DFT results

Formula, Symmetry, Method, Te 5p-band center vs. EF (occupied states) [eV]
LaIrIn2Te, No. 123, r2SCAN+rVV10, -2.30